| Formula | Space group | Case | Theory | Result |
|---|---|---|---|---|
| CuAl2Se3Cl | Cm, #8 | - | DFT (PBEsol) | elastic Debye temperature θ_D 249.4 K |
| MnIr2 | Cmmm, #65 | - | r2SCAN meta-GGA | formation enthalpy -0.2 eV atom⁻¹ |
| Hf2P2TeSe | Imm2, #44 | - | DFT (PBEsol) | shear modulus (VRH average) 80.46 GPa; E_VRH 195.5 GPa; Poisson's ratio (Voigt–Reuss–Hill average) 0.215; polycrystalline longitudinal elastic wave velocity v_l 4.980 km/s; transverse acoustic velocity v_T in polycrystalline form 3.000 km/s; elastic Debye temperature θ_D 367.8 K |
| Lu2SbO2 | I4/mmm, #139 | lattice fixed to that of La2SbO2 | HSE06 hybrid DFT | DOS within ~0.2 eV of E_F 0.117 states/eV per atom |